Simulation summary

| Formula | Symmetry | Case | Method | Remark | Result | lab value |
|---|---|---|---|---|---|---|
| MoNi2Si2 | P21/c | - | r2SCAN | - | net magnetization 0.00 Bohr magnetons per atom | - |
| ZnPd2Ni | P4/mmm, No. 123 | element: Pd | r²SCAN, initial state alone | - | mean Pd 3d5/2 core-electron binding energy (CEBE) neglecting final-state effects 335.62 eV; span of 3d5/2 core-level energies over all palladium sites without final-state effects 0.00 eV | - |
| lithium orthoniobate (Li3NbO4) | C2/m, No. 12 | - | HSE06 | - | calculated electronic band gap 5.78 eV | - |
| HfAg2GeO5 | P212121, No. 19 | - | r2SCAN | - | net magnetization 0.00 Bohr magnetons per atom | - |
| TiSO4 | P-42m, No. 111 | - | r²SCAN+U+rVV10 | the magnetic order is undecided | net magnetization 0.04 Bohr magnetons per atom | - |
| AlRh5Y2B2 | P4/mbm, No. 127 | - | r2SCAN | - | bulk modulus B 186 GPa | - |
| In2C | I-4m2 | - | r2SCAN | - | cell volume per atom 23.8 Å^3/atom | - |
| TiMn2Rh | I4/mmm | - | r2SCAN | - | maximum local magnetic moment 3.56 μ_B; saturation magnetisation μ_0M_s 0.00 T; absolute spin polarisation at the Fermi level 0.00 %; lowest energy among non-FM spin configurations, referenced to FM -64 meV per magnetic atom | - |
| AuZn2SbO6 | P21/c, No. 14 | - | r²SCAN+rVV10 | - | calculated electronic band gap 1.76 eV | - |
| Sn6Zn4Ta5Ti4Ge2 | P4/mbm, No. 127 | - | r2SCAN | - | cell volume per atom 18.3 Å^3/atom | - |
| Mo2Hf2N | P4/nmm, No. 129 | - | r2SCAN | the magnetic order is undecided | maximum local magnetic moment 0.21 μ_B; saturation magnetisation μ_0M_s 0.00 T; absolute spin polarisation at the Fermi level 0.00 %; lowest energy among non-FM spin configurations, referenced to FM -2 meV per magnetic atom | - |
| Pd2NpSb | P63/mmc, No. 194 | - | r²SCAN+rVV10 | the magnetic order is undecided | maximum local magnetic moment 3.71 μ_B; saturation magnetisation μ_0M_s 0.56 T; absolute spin polarisation at the Fermi level 35 % | - |
| ilmenite-type MnNiO3 | - | - | r²SCAN+U | - | net magnetization 0.20 Bohr magnetons per atom | saturation moment per atom = 0.152 μB (0 K) |
| AlFe3Mg11Ag11O3F39 | P1, No. 1 | - | HSE06 | - | calculated direct gap Eg^dir 2.46 eV | - |
| Co4Sn5 | C2/m | - | r2SCAN | the magnetic order is undecided | maximum local magnetic moment 2.01 μ_B; saturation magnetisation μ_0M_s 0.37 T; absolute spin polarisation at the Fermi level 52 %; lowest energy among non-FM spin configurations, referenced to FM 0.0 meV per magnetic atom | - |
| MnMoC | P21/c, No. 14 | (111) face | r2SCAN | - | WF 3.91 eV | - |
| MoSbO5 | Cc, No. 9 | - | r²SCAN+rVV10 | - | E_form -1.84 eV per atom | - |
| V2Ti6MgLi3N12 | P-1, No. 2 | - | r2SCAN | - | bulk modulus B 216 GPa | - |
| Fe3MnZn4O8 | P1, No. 1 | - | r²SCAN+U | - | crystal density 5.18 g/cc; formation energy ΔEcp relative to the most competing phases 53 meV per atom | - |
| ZnCu2CaO4 | P42/mmc, No. 131 | - | r2SCAN | - | energy of the lowest non-altermagnetic order relative to the lowest altermagnetic order -47.9 meV per magnetic atom | - |
| VTi | Pm-3m, No. 221 | - | PBEsol | - | maximum local magnetic moment 1.27 μ_B; saturation magnetisation μ_0M_s 0.00 T; absolute spin polarisation at the Fermi level 0.00 %; lowest energy among non-FM spin configurations, referenced to FM -40 meV per magnetic atom | - |
| Fe3Lu | R-3m, No. 166 | (10-11) face | r2SCAN | - | WF 3.27 eV | - |
| CoLu | P63/mmc, No. 194 | - | r2SCAN | - | E_form -0.12 eV per atom | - |
| Zn2Li2GeO5 | Pnma, No. 62 | NM calculation | r2SCAN | - | E_form -1.87 eV per atom | - |